Simulation summary

Within DFT-PBEsol, NaLiFe2F6 (Amm2) is found to have a largest F–ligand distance in the first coordination shell of 2.269 angstrom.